Simulation summary

Compound & Space group & Case & Theory & Remark & Result & measured \\
\hline
cubic TiSiO4 & No. 216 & - & MACE-MPA-0+D3(BJ) (machine-learned potential) & - & volume 20.7 Å³/atom & - \\
hexagonal ordered Mg0.5Zn0.5O & No. 187 & uniaxial [0001] strain of +0.8% & PET-OMAD-S (machine-learned potential) & - & volume 11.2 Å³/atom & - \\
GaAl2PAs2 & Imm2 & on the lattice of InAl2PAs2 & PBEsol+D3(BJ) & - & calculated band gap 0.99 eV & - \\
rhombohedral In3BiO6 & No. 146 & (11-20)-plane biaxial strain: +1.2% & PBE & - & lattice constant c 15.17 Å; density 7.537 g/cm³; mean distance to the nearest neighbour 2.190 Å; shortest distance from Bi to its first shell of neighbours 2.327 Å; longest distance from Bi to its first shell of neighbours 2.480 Å; strain normal to the (11-20) plane -1.145 % & - \\
Fe4Co3Ni & P4/mmm & +1.5% uniaxial strain along [110] & PBE & - & volume 11.5 Å³/atom & - \\
monoclinic GaInO3 & No. 8 & (100)-plane biaxial strain: -1.5% & PBE & - & calculated smallest direct gap 1.184 eV & unstrained GaInO3 (β-Ga2O3 type, C2/m): band gap = 3.3 eV (approximate) \\
HfTiZr2O8 & I-42m & +1.5% biaxial strain in the (110) plane, other dimensions held & PBE & - & mean distance to the nearest neighbour 1.996 Å; shortest distance from O to its first shell of neighbours 1.861 Å; longest distance from O to its first shell of neighbours 2.261 Å & - \\
rhombohedral Co2OS & No. 166 & moments aligned ferromagnetically & LDA & - & net moment 0.59 μB/atom & - \\
tetragonal SrLi4Se2Br2 & No. 123 & - & PBE & - & mean electron mass 0.66 m_e & - \\
monoclinic NiFeB2 & No. 11 & uniaxial [100] strain of +0.75% & PBEsol & - & density of states within about 0.2 eV of the Fermi level 0.382 states/eV per atom; energy relative to the unstrained cell 0.400 meV/atom; uniaxial stress, positive in tension 2.520 GPa & - \\
hexagonal V2ScN2Br & No. 187 & - & PBEsol & without LO-TO splitting & top optical phonon 532 cm-1 & - \\
SnGeSi4O12 & C2 & at 8 GPa & PBEsol & - & longest distance from Si to its first shell of neighbours 1.640 Å; change in volume -16.24 % & - \\
monoclinic PdPt3GeSi3 & No. 6 & (010)-plane biaxial strain: +3% & PBE & - & volume 16.0 Å³/atom & - \\
cubic TiPbBa2O6 & No. 225 & - & PW91 & - & volume 14.8 Å³/atom & - \\
cubic Co2ZnTe4 & No. 227 & - & PET-OMat-S (machine-learned potential) & - & energy of formation -0.21 eV/atom & - \\
tetragonal Pt6GeIn & No. 123 & at 1.5 GPa & PBE & - & density of states within about 0.2 eV of the Fermi level 0.500 states/eV per atom & - \\